First-principles data

C2GaTi3 (space group P63/mmc, hexagonal) by r2SCAN => imaginary part of the interband dielectric function at 0.5 eV 43, imaginary part of the interband dielectric function at 0.75 eV 26, imaginary part of the interband dielectric function at 1 eV 21, imaginary part of the interband dielectric function at 1.25 eV 21, imaginary part of the interband dielectric function at 1.5 eV 19, imaginary part of the interband dielectric function at 2 eV 20
BiCCaLa2 (space group P4/mmm, tetragonal) by r2SCAN+rVV10 => imaginary part of the interband dielectric function at 0.5 eV 18, imaginary part of the interband dielectric function at 0.75 eV 10, imaginary part of the interband dielectric function at 1 eV 11, imaginary part of the interband dielectric function at 1.25 eV 12, imaginary part of the interband dielectric function at 1.5 eV 8.6, imaginary part of the interband dielectric function at 2 eV 7.2
CuAg8In2 (space group C2/m) by r2SCAN => imaginary part of the interband dielectric function at 3 eV 6.3, imaginary part of the interband dielectric function at 5 eV 3.2
PtInGa3 (space group P21/m) by r2SCAN => imaginary part of the interband dielectric function at 0.5 eV 78, imaginary part of the interband dielectric function at 0.75 eV 57, imaginary part of the interband dielectric function at 1 eV 57, imaginary part of the interband dielectric function at 1.25 eV 58, imaginary part of the interband dielectric function at 1.5 eV 47, imaginary part of the interband dielectric function at 2 eV 30
NiRh2Si3Y2 (space group Amm2, orthorhombic) by r2SCAN => imaginary part of the interband dielectric function at 3 eV 8.5, imaginary part of the interband dielectric function at 5 eV 8.1
LaSe3Y2 (space group Immm, orthorhombic) by r2SCAN+rVV10 => imaginary part of the interband dielectric function at 3 eV 1.6, imaginary part of the interband dielectric function at 5 eV 6.5
PbPt5Si (space group P4/mmm, tetragonal) by r2SCAN => imaginary part of the interband dielectric function at 3 eV 17, imaginary part of the interband dielectric function at 5 eV 7.7
EuGeZn (space group P63/mmc, hexagonal) by r2SCAN => imaginary part of the interband dielectric function at 3 eV 9.0, imaginary part of the interband dielectric function at 5 eV 7.9
PTi2 (space group I4/mmm, tetragonal) by r2SCAN => imaginary part of the interband dielectric function at 0.5 eV 55, imaginary part of the interband dielectric function at 0.75 eV 38, imaginary part of the interband dielectric function at 1 eV 40, imaginary part of the interband dielectric function at 1.25 eV 35, imaginary part of the interband dielectric function at 1.5 eV 30, imaginary part of the interband dielectric function at 2 eV 18
AsRh6Sb3Sr (space group P-6m2, hexagonal) by r2SCAN => imaginary part of the interband dielectric function at 0.5 eV 31, imaginary part of the interband dielectric function at 0.75 eV 32, imaginary part of the interband dielectric function at 1 eV 22, imaginary part of the interband dielectric function at 1.25 eV 22, imaginary part of the interband dielectric function at 1.5 eV 22, imaginary part of the interband dielectric function at 2 eV 22
SrLaZn10 (space group Pmmm) by r2SCAN => imaginary part of the interband dielectric function at 3 eV 12, imaginary part of the interband dielectric function at 5 eV 5.0
BiIn (space group Fm-3m, cubic) by r2SCAN+rVV10 => imaginary part of the interband dielectric function at 0.5 eV 31, imaginary part of the interband dielectric function at 0.75 eV 7.0, imaginary part of the interband dielectric function at 1 eV 3.5, imaginary part of the interband dielectric function at 1.25 eV 44, imaginary part of the interband dielectric function at 1.5 eV 63, imaginary part of the interband dielectric function at 2 eV 21
LaP6Y5 (space group C2/m, monoclinic) by r2SCAN => imaginary part of the interband dielectric function at 0.5 eV 0.29, imaginary part of the interband dielectric function at 0.75 eV 4.8, imaginary part of the interband dielectric function at 1 eV 9.1, imaginary part of the interband dielectric function at 1.25 eV 9.5, imaginary part of the interband dielectric function at 1.5 eV 9.8, imaginary part of the interband dielectric function at 2 eV 9.6
AgCu3 (space group P21/m, monoclinic) by r2SCAN => imaginary part of the interband dielectric function at 0.5 eV 57, imaginary part of the interband dielectric function at 0.75 eV 18, imaginary part of the interband dielectric function at 1 eV 7.0, imaginary part of the interband dielectric function at 1.25 eV 3.4, imaginary part of the interband dielectric function at 1.5 eV 2.2, imaginary part of the interband dielectric function at 2 eV 6.9
YAg3Zn2 (space group P63/mmc) by r2SCAN => imaginary part of the interband dielectric function at 0.5 eV 74, imaginary part of the interband dielectric function at 0.75 eV 51, imaginary part of the interband dielectric function at 1 eV 42, imaginary part of the interband dielectric function at 1.25 eV 33, imaginary part of the interband dielectric function at 1.5 eV 20, imaginary part of the interband dielectric function at 2 eV 9.3
Mn5Si3-type Si3Zr5 by r2SCAN => imaginary part of the interband dielectric function at 0.5 eV 45, imaginary part of the interband dielectric function at 0.75 eV 37, imaginary part of the interband dielectric function at 1 eV 23, imaginary part of the interband dielectric function at 1.25 eV 25, imaginary part of the interband dielectric function at 1.5 eV 25, imaginary part of the interband dielectric function at 2 eV 21